Calculated properties

r2SCAN on HSE06 geometries gives the Zn-F pair (Zn_In–F_O) in c-In2O3 (charge +1, spin 1/2, on the In site with 6 O at a mean 2.19 Å, about C1 symmetry, nucleus: In with 6 O at 2.12 to 2.39 Å, 4.78 Å from the atom with the most spin) (remark: the isotropic part lacks core polarization) an indium-115 isotropic HFC constant of -135 MHz and a b(¹¹⁵In) (A∥ = a + 2b) of 1.50 MHz.

RPBE-D3//r2SCAN+rVV10 gives W(NtBu)2(NMe2)2 adsorbed on chlorinated rutile TiO2(110), with 2.6 terminal Cl and 2.6 bridging Cl per nm² (adsorbed as the whole molecule, 0.44 per square nanometre) (remark: not checked against measurements; the gap nearly closes, so it's sensitive to the cell and method; depends on the slab's thickness) an adsorption energy E_ads (negative = exothermic) of -1.32 eV.

a mean-field microkinetic model on r2SCAN+rVV10//rev-vdW-DF2 (worse than guessing on published processes) predicts that the thermal ALD cycle WOF4 / purge / CO / purge for W on W(110) (doses: 10 Pa for 2 s then 100 Pa for 10 s, with 5 s purges) (remark: this model missed its lab check; saturation is unsure, as dense layers rebuild the surface; no growth of W; that may be false, as this functional puts deposition too far uphill) has a net W atom uptake per ALD cycle at 100 °C of 0.00 atoms/nm².

DD-RSH-CAM gives a F atom occupying a P lattice site in Al1 In1 P2 in P-4m2 (remark: a charge may not be stable) a transition level ε(−2/0) measured from the VBM of 2.21 eV and a transition level ε(−2/0) measured down from the CBM of 0.17 eV.

r2SCAN on r2SCAN+rVV10 geometries gives an O atom (bonded to S, and to Hf of the surface) of intact adsorbed SO2 on OH-terminated amorphous HfO2 (6.7 OH nm⁻²) (θ = 0.84 nm⁻²) (remark: one small patch, and a learned potential made the glass) an O Bader charge (ground state) of -1.33 e, a Bader charge of O with the core hole (hole charge included) of -0.77 e and an increase in the adsorbate's Bader electron population with the core hole (an overestimate of the charge transfer) of 0.31.

r²SCAN predicts that an O atom (bonded to 2 In, 1 Ga and 1 Zn; 2.96 Å from the defect) at an O vacancy with one H 3.9 Å away (charge -1; as H on metal; the missing O was bonded to 1 In and 2 Ga; the metals nearest to the vacant site are In at 1.4 Å, Ga at 1.7 Å, Zn at 2.2 Å, Ga at 2.8 Å and Zn at 3.6 Å) in amorphous In-Ga-Zn oxide (In:Ga:Zn = 1:2:1) (remark: such values missed their lab check; a learned potential made the glass; metals trap two of the electrons, and in HSE06 such forms are almost never as stable as charge +1; the sign means little, as η is near 1) has a ¹⁷O QCC (C_Q) of -2.48 MHz and an electric field gradient asymmetry parameter of 0.98.

HSE06-D3(BJ)//r2SCAN+rVV10 with a CCSD(T) cluster correction gives the etch step (*Si)SiH3 → *SiH + SiH2(g) (SiH2 leaving; once the site has reacted with 2 H2) on (2×1) Si0.5Ge0.5(100) with one hydrogen atom chemisorbed on each atom of the surface dimers (at the Si (initially H 1.48/1.48/1.49 Å, Si 2.35 Å) where the 1.48 Å and 2.35 Å bonds break, 1.22 nm² cell area) (remark: r2SCAN+rVV10 missed its lab check on desorption; may include the relief of strain in an etched pit; one random arrangement of the alloy) a ΔE for the reaction giving separated products of 2.60 eV.

PBEsol ΔSCF on r2SCAN+rVV10 geometries predicts that a C atom (in CH3; bonded to 3 H, and to Si of the surface) of reacted InMe3 (split into CH3In (on Co and Si), CH3 (on Co and Si) and CH3 (on Si)) on clean Si-Co-Si trilayer-terminated CoSi2(111) (θ = 0.91 nm⁻²) (remark: its lab check passed, but had no case like this; other products may be lower) has a C 1s BE (vs. E_F, one-point calibration to experiment) of 283.54 eV.

PBEsol at r2SCAN's lattice gives Ti on Hf's site next to interstitial H in HfZrO4 in Pc (polar orthorhombic phase, Hf and Zr in alternate (001) planes, charge 0, C1 symmetry) a H-O bond distance at the defect site of 0.988 angstrom and a H···O distance from the defect H atom to the nearest acceptor it points toward of 2.069 angstrom.

r2SCAN+rVV10 predicts that the band of the C-C stretch of CH3 bonded to C (2 modes per cell) at the reacting site after the step ZnEt2 → ZnEt* + Et* on bare Rh(111) surface (in-plane cell area of 1.0 nm²) (remark: such values missed their lab check in r2SCAN+rVV10; the product may have lower forms) has an ω_harm (intensity-weighted mean) of 1007 1/cm.

HSE06 ΔSCF on r2SCAN+rVV10 geometries gives a surface Ga atom (bonded to 3 O, and to O of the adsorbate; 1.5 Å below the adsorbate-free surface's top heavy atom) beside the adsorbed product of the step O-Ta(NtBu)(NEt2)2* + H2O → O-Ta(NtBu)(NEt2)(OH)* + HNEt2 (earlier: Ta(NtBu)(NEt2)3 binds at O-H and loses NEt2 as HNEt2) on OH-terminated amorphous InGaZnO4 (6.9 OH nm⁻²) (θ = 0.86 nm⁻²) (remark: its lab check passed, but had no case like this; one small patch, and a learned potential made the glass; the surface is metastable, as it has a lower form; its calibration, in a metal, may not carry over; the product may have lower forms) a Ga 2p3/2 binding energy (referenced to the vacuum level of the adsorbate-free surface, calibrated to one measured line) of 1122.41 eV.

HSE06 predicts that the F-Ca pair (F_O–Ca_Y) in cubic Y2O3 in Ia-3 (net charge +1, electron spin 1/2, host Y site with 6 bonds to O averaging 2.28 Å, symmetry close to C1) has a total spin population on the Ca atoms of 0.00 electrons, a total spin population on the F atoms of 0.00 electrons, a total spin population on the O atoms of 1.03 electrons and a total spin population on the Y atoms of -0.02 electrons.

PBE0-D3(BJ)//ωB97X-D3(BJ) gives gaseous Pt(NH2)4F2 (remark: spin-contaminated) a ΔE_ST (triplet minus singlet) of 19.3 kJ/mol.

HSE06 on r2SCAN geometries gives an In atom (bonded to 6 O at 2.16 to 2.23 Å) in amorphous In-Ga-Zn-O (In:Ga:Zn = 5:1:3) (quenched, defect-free, sample ID 5) (remark: such values missed their lab check, which had only other elements; a learned potential made the glass) a ¹¹⁵In quadrupolar coupling constant C_Q of 120 MHz.

r²SCAN predicts that a Zn atom (bonded to 4 O; 3.18 Å from the defect) at interstitial H (charge +1; as a hydroxyl; nearest metals In at 2.5 Å, In at 2.6 Å, In at 2.7 Å, Ga at 2.7 Å and Zn at 3.0 Å) in amorphous In-Ga-Zn oxide (In:Ga:Zn = 5:1:6) (remark: not checked against measurements; a learned potential made the glass; without the cell's charged background, about 0.2 eV higher per unit of positive charge; with the core hole its sign may differ) has an initial-state Zn 1s binding energy relative to the average for zinc in the defect-free film of 0.01 eV and a Zn 1s BE shift (initial state only, same atom, defective minus pristine) of -0.12 eV.

r2SCAN+rVV10 gives the reaction Si-O + NH3 → Si-NH2 + H-O of one molecule with one Si-O bond in low-density amorphous form of SiO2 (one site picked for a low TS, d(Si–O) = 1.63 Å, CN(attacked Si) = 4 O, CN(leaving O) = 2 Si, θ(Si–O–Si) = 125°, pre-reactive complex) (remark: the glass is a bond-switching model) a Bader charge on the attacked Si atom of 3.26 e, a partial charge (Bader) on the leaving O of -1.63 e, a Bader effective charge of the N atom originating from the molecule of -1.32 e and a Bader charge on the transferred H atom of 0.46 e.

rev-vdW-DF2//r2SCAN+rVV10 gives a neutral Se atom on P's site in mixed-dimer (2×4) reconstruction of clean InP(001) (A = 2.77 nm² per surface cell) (remark: r2SCAN+rVV10 missed its lab check; the reference's carrier lies at the surface, so it depends on that one's depth) an energy of segregation from the seventh to the first (top) atomic layer, negative when favourable of -0.67 eV, a segregation energy from the seventh atomic layer to the third atomic layer (negative if favourable) of -0.43 eV and a seventh-to-fifth-layer segregation energy, negative if favorable of -0.09 eV.

r2SCAN-D4//ωB97X-D3(BJ) predicts that the gas-phase insertion PtCl2(CO)2 + SiHCl → Pt(SiHCl2)Cl(CO)2 (remark: the same calculation in ωB97M-V missed its lab check on transition metals' reaction enthalpies) has a Δ_rH(298 K) of -317.9 kJ/mol.

rev-vdW-DF2//r2SCAN+rVV10 predicts that the reaction Co(CH3)* + F* + Al(CH3)3(g) → Co(CH3)2* + AlF(CH3)2(g) at a top Co atom (originally bonded to 5 F) on (110) CoF2 (surface area of 1.25 nm² per cell) (remark: not checked against measurements; its electronic state is in doubt) has an energy change on ligand uptake of 0.24 eV.

r2SCAN-D4/SMD//B3LYP-D4 predicts that the aqueous cleavage of the Si-O bond of Si(OH)3-OHf(OH)3 (a cluster model of a silicate of Hf) by H3PO4 (3 further explicit waters, etchant at 1 mol/L, associative path) (remark: this method missed its lab check; the metal has fewer neighbors than in many solids, so may react far more easily than its film; the metal may hold too few waters; forms with a further bridge, which can be much lower, were left out) has a Gibbs energy of activation at 25 °C taken as the largest increase from the reactants or any preceding minimum of 78.6 kJ/mol and a log10 of the pseudo-first-order Eyring rate constant per bond in s⁻¹ at 25 °C and 1 mol/L etchant of -1.0.

TASK on r2SCAN geometries predicts that cubic BN (F-43m) containing 5.3×10²¹ cm⁻³ substitutional O on N sites (6.25% site fraction) (without spin-orbit coupling, periodic arrangement of neutral dopant atoms, undoped bulk r2SCAN cell dimensions) (remark: not checked against measurements; the Fermi level is uncertain) has a Fermi energy E_F above the conduction-band minimum (CBM) of 0.846 eV.

ωB97M-V/SMD//B3LYP-D4 gives the aqueous cleavage of the Si-O bond of SiF3-OSi(OH)F2 (a cluster model of SiO2) by water (helped by H3PO4) (3 further explicit waters, etchant at 1 mol/L, associative path) (remark: this method missed its lab check; the change with temperature is unreliable; a lower path may exist) a Gibbs free energy barrier at 80 °C (largest rise from the reactants or any preceding minimum, including off-path minima) of 51.2 kJ/mol, a log10 of the pseudo-first-order Eyring rate constant per bond in s⁻¹ at 80 °C and 1 mol/L etchant of 5.3, a Gibbs free energy barrier at 160 °C (largest rise from the reactants or any preceding minimum, including off-path minima) of 66.8 kJ/mol and a log10 of the pseudo-first-order Eyring rate constant per bond in s⁻¹ at 160 °C and 1 mol/L etchant of 4.9.

r2SCAN+rVV10 predicts that single Ga atom on freestanding 1H-WS2 monolayer with two adjacent S vacancies in the top S layer (transition state for permeation through the layer) has a height above the mid-plane of the sheet of 0.15 angstrom, a Bader charge on the Ga atom of 0.25 e, a Hirshfeld spin moment of Ga of 0.03 μB, a net spin magnetization of 1 μB, a shortest gallium–sulfur distance of 2.36 angstrom and a shortest gallium–tungsten distance of 2.40 angstrom.

r²SCAN predicts that AlN (P63mc) with Si on 1.39% of the Al sites (6.7×10²⁰ cm⁻³) (periodic array of neutral dopants, at the undoped r2SCAN lattice, a competing form, site symmetry 3m) (remark: not checked against measurements) has an energy relative to the preferred form with site symmetry m of 0.15 eV, a mean radius R_1 of the first coordination shell of Si of 1.780 angstrom, a shortest distance from Si to an atom in its first coordination shell of 1.779 angstrom, a longest Si nearest-neighbor bond length of 1.783 angstrom and a distance of Si from the ideal lattice position of 0.01 angstrom.

r²SCAN gives an O atom (bonded to 1 In and 2 Ga; to 1 In, 2 Ga and 1 Zn without the defect; 2.38 Å from the defect) at interstitial H (charge +1; as a hydroxyl; nearest metals Zn at 2.5 Å, In at 2.7 Å, Zn at 2.7 Å, In at 2.8 Å and Ga at 3.1 Å) in amorphous In-Ga-Zn-O (In:Ga:Zn = 2:3:1) (remark: not checked against measurements; a learned potential made the glass; includes a lasting rearrangement of the glass; without the cell's charged background, about 0.2 eV higher per unit of positive charge; with the core hole its sign may differ) an initial-state O 1s binding energy relative to the average for oxygen in the defect-free film of -0.70 eV and an O 1s BE shift (initial state only, same atom, defective minus pristine) of -0.20 eV.

DD-PBE0 on HSE06 geometries gives a Tc atom occupying a Ge lattice site in rutile GeO2 (charge +1, spin 1, about C2h symmetry, nucleus: Tc with 6 O at 1.91 to 1.94 Å, part of the defect and with the most spin) (remark: the ground state is unsure) a local spin population from Voronoi analysis of 1.571 electrons.

rev-vdW-DF2 predicts that the reaction Ir(EtCp)(chd)* → Ir(cyclo[CH2CHCHCHCHCH])(EtCp)* + H* on Ir(111) precovered with 1.2 (EtCp) per nm² (1.61 nm² cell, chd: 1,3-cyclohexadiene) (remark: this method missed its lab check on clean surfaces' barriers; any barrier to entering the layer is left out) has a transition-state energy referenced to the vapor-phase reactant of -0.32 eV.

BEEF-vdW on rescaled rev-vdW-DF2 geometries gives an interstitial F atom in the subsurface layers of the Ni/Si-terminated NiSi(010) slab (axes b < a < c, weakest-bound atom of a 5.2 F atoms/nm² adlayer (3 per cell), rest left on the surface, most stable site 2.15–4.3 Å below the surface) (remark: the same calculation in rev-vdW-DF2 missed its lab check on pure metals) a ΔE relative to on-surface F of 4.23 eV.

PBE0-D3(BJ)//ωB97X-D3(BJ) gives dissociation of hexafluoroacetylacetonate from Mg(OH)(hfac) in the gas phase (hfac: hexafluoroacetylacetonato) (remark: not checked against measurements) a bond cleavage energy at 0 K of 5.23 eV.

ωB97M-V/C-PCM//B3LYP-D4 gives the reaction of Si(OH)3-OH with H3PO4 in water that breaks the Si-O bond (2 added explicit waters, c(etchant) = 1 mol/L, along the associative path) (remark: this method missed its lab check) a Gibbs energy of activation at 25 °C taken as the largest increase from the reactants or any preceding minimum of 50.4 kJ/mol and a log10 of the pseudo-first-order Eyring rate constant per bond in s⁻¹ at 25 °C and 1 mol/L etchant of 4.0.

optB86b-vdW on r2SCAN geometries predicts that Y impurity in C1 W2 in P-31m (Δμ_i ≤ 0 and vacancy E_f ≥ 0 as the only bounds on the rich limits, no limits from other compounds) (remark: the same calculation in r2SCAN missed its lab check) has an equilibrium activation energy for diffusion by the W vacancy mechanism, relative to its most stable site (W-rich limit) of 4.58 eV and a C-rich equilibrium activation enthalpy of diffusion via V_W, with its most stable site as the zero of energy of 4.50 eV.

r2SCAN on HSE06 geometries predicts that Si on La's site next to Y on La's site in hexagonal La2O3 in P-3m1 (charge 0, spin 1/2, about Cs symmetry, nucleus: La with 7 O at 2.37 to 2.83 Å, 5.2 Å from the atom with the most spin) (remark: this charge is never the stable one) has a local spin population from Voronoi analysis of 0.054 electrons.